Computed values

H_i near the interfaces of the HfO2/SiO2/Si(110) stack, 0.1 Å into the Si from interface 1, the upper (110) face of Si against SiO2, bonded to 1 O at charge +1, bonded to 1 Si at charge -1 / DFT (r2SCAN) (remark: one site in one model; a metastable level in HSE06; its rebonding leaves an atom further out short of a bond; its depth differs with its charge; the same calculation in HSE06 missed its lab check) / transition level above valence band of Si (+1/0) 0.70 eV
CoAl (cobalt aluminide) (Pm-3m), tensile loading in the [221] direction, uniaxial stress state / DFT (r2SCAN) (remark: run without spin, though a magnetic state lies lower at the highest stress) / strain energy (at 1% tensile strain) 1.2 meV/atom / strain energy (at 2.5% tensile strain) 7.5 meV/atom / strain energy (at 5% tensile strain) 28.4 meV/atom / strain energy (at 7.5% tensile strain) 60.2 meV/atom / strain energy (at 10% tensile strain) 100.2 meV/atom / strain energy (at 12.5% tensile strain) 146.5 meV/atom
reaction Ru(EtCp)(dmpd)* → Ru(EtCp)* + dmpd* on Ru(10-15) precovered with 1.2 (EtCp) per nm², 1.69 nm² cell, dmpd: 2,4-dimethylpentadienyl / r2SCAN+rVV10//rev-vdW-DF2 (remark: the same calculation in rev-vdW-DF2 missed its lab check on clean surfaces' barriers; the clean surface was searched harder than the layer) / energy of the transition state less that on the clean surface, both relative to the gas 0.31 eV
a 3-atom Nb cluster on bare wurtzite ZnO(10-10), lowest form found, unreacted with the surface / DFT-PBEsol (remark: the same calculation in r2SCAN+rVV10 missed its lab check; rests on an intact structure that is metastable against reacting with the surface) / binding energy per atom against isolated adatoms (positive if bound) 1.80 eV / energy per atom relative to the bulk metal 1.98 eV
amorphous In-Ga-Zn oxide (In:Ga:Zn = 5:1:3), O atom (bonded to 1 Ga and 3 Zn; 3.11 Å from the defect) at interstitial H (charge -1; as a hydroxyl; nearest metals Zn at 2.4 Å, Zn at 2.5 Å, In at 2.7 Å, In at 3.0 Å and Zn at 3.1 Å) / HSE06 on r2SCAN geometries (remark: such values missed their lab check; a learned potential made the glass; it may ionize in a larger cell; metals trap two of the electrons, and in HSE06 such forms are almost never as stable as charge +1) / quadrupole coupling C_Q of ¹⁷O -2.17 MHz
O in an interstitial site of the Σ3 (111)[1-10] symmetrical tilt boundary in CsCl-structured RuAl, solute concentration at the boundary of 1 atom/0.62 nm² / DFT-PBEsol (remark: not checked against measurements; the fracture surfaces are metastable) / Rice-Wang change in the work of separation per solute atom (negative if embrittling) (solute at its most stable site on either fracture surface) -1.77 eV
amorphous Ga-Zn oxide (Ga:Zn = 1:2), Zn atom (bonded to 3 O; to 4 O without the defect; 2.55 Å from the defect) at an O vacancy holding one H (charge +1; as H on metal; the missing O was bonded to 1 Ga and 3 Zn; nearest metals Ga at 1.9 Å, Zn at 2.0 Å, Zn at 2.5 Å, Zn at 2.6 Å and Zn at 3.5 Å) / HSE06 on r2SCAN geometries (remark: such values missed their lab check; a learned potential made the glass) / quadrupole coupling C_Q of ⁶⁷Zn 51.2 MHz
zinc-blende GaP (F-43m), S on P's site next to S on P's site, charge +1, spin 1/2, about C2v symmetry, nucleus: Ga with 2 P at 2.39 to 2.40 Å and 2 S at 2.53 Å, with the most spin / PBEsol on HSE06 geometries (remark: this charge is never the stable one; the isotropic part lacks core polarization) / isotropic ⁶⁹Ga hyperfine coupling a 2665 MHz / axial ⁶⁹Ga hyperfine coupling b (A∥ = a + 2b) 26.5 MHz